First-principles data

m-hafnia, Fe interstitial (Fe_i), in the lowest form on its migration path
functional: r2SCAN
remark: the supercell may bias an open shell's anisotropy; not checked against measurements
lowest eigenvalue of the elastic dipole tensor in charge state 0 (positive for lattice expansion): 2.3 eV
median of the three elastic dipole tensor eigenvalues for the defect with charge 0 (positive when the crystal tends to expand): 7.8 eV
highest principal component of the elastic dipole tensor, P_max (charge state 0, positive for expansion of the host): 14.9 eV

hafnon (hafnium silicate), substitutional F impurity at the O site (FO), in its lowest form at each charge
functional: r2SCAN
remark: a doubtful state; not checked against measurements
lowest principal value of the defect elastic dipole, q = -1, Fermi energy at the valence-band maximum (expansion positive): 3.2 eV
second-largest principal value of the elastic dipole tensor P_ij at q = -1 with the Fermi level at the valence band edge (positive sign for expansion): 4.7 eV
P_1 in the -1 charge state for E_F = E_v (elastic dipole principal values ordered P_1 ≥ P_2 ≥ P_3, positive for dilatation of the crystal): 17.0 eV